First-principles data

La-Y-In-Cd compound LaYInCd (F4̄3m, #216)
functional: HSE06
bulk modulus: 54 GPa